Calculated properties

[r2SCAN] monoclinic HfO2 (space group P21/c), W_Hf–H_i, charge 0, C1 symmetry, atom: the defect's H, with 1 W and 1 Hf as neighbours: largest eigenvalue of the on-site force-constant matrix (all other atoms held fixed) = 17.1 eV/Å², middle eigenvalue of the on-site force-constant matrix with all other atoms held fixed = 5.66 eV/Å², lowest eigenvalue of the single-atom Hessian (all other atoms frozen) = 4.01 eV/Å², H − D isotopic difference in harmonic zero-point vibrational energy (ZPVE) = 80 meV